{"formula": "B solute at the (21-31) twin boundary in hexagonal close-packed Ru", "case": "0.93 nm² per solute atom", "xc": "r2SCAN", "remark": "not checked against measurements; the host has moments that may be an artifact", "free-surface segregation energy from an interstitial site in bulk Ru (negative if bound) (solute at its most stable site on either fracture surface) [eV]": -1.82}
{"formula": "O-segregated Ru(0001)/TiN(001) coincidence interface", "case": "one solute per 1.01 nm² of interface, lattice-matched at 16:11 surface cells with a 4.3° twist, mismatch strain of 3.1% and -0.2% taken up by TiN", "xc": "r2SCAN", "remark": "not checked against measurements; an idealized interface, with no sites tried inside the TiN", "free-surface segregation energy from an interstitial site in bulk Ru (negative if bound) (solute on the TiN fracture surface) [eV]": -4.33}